Calculated properties

GGA-PBEsol predicts that SnO2 in Fd-3m (+3% shear deformation between [110] and [001]) has an effective mass of electrons of 0.32 m₀. Experiment gives unstrained SnO2 (P42/mnm) an electron mass of 0.3 m_e (density-of-states).
PET-OMat-S (machine-learned potential) gives MgZnMo2N4 in P-3m1 (-2.4% uniaxial strain along [0001]) a strain energy of 10.10 meV/atom and a uniaxial normal stress (compression negative) of -13.69 GPa.